Calculated properties

Task: estimate the DFT-PBEsol result for Pd3PtSi4 (space group Pm).
Answer: density of states within about 0.4 eV of the Fermi level 0.268 states/eV per atom, shear modulus (Hill average) 72.28 GPa, Young's modulus (Hill average) 190.8 GPa, highest zone-centre vibration of the computed cell 391.8 cm⁻¹, energy of mixing from PtSi and PdSi in the Pnma structure -5.645 meV/atom and Poisson's ratio (Hill average) 0.320